Computed values

- SnBiSe (space group P3m1), neutral Bi vacancy (next to 3 Bi and 3 Se), 24-atom cell, from the pure elements: MACE-MPA-0 (machine-learned potential) (remark: doubtful: it includes the strain energy of another functional's geometry) defect formation energy 0.5 eV
- Ba3Ir4Ge16 (space group Fmmm), neutral Ge vacancy (site 4 of 4), 46-atom cell, from the pure elements: r²SCAN defect formation energy 1.3 eV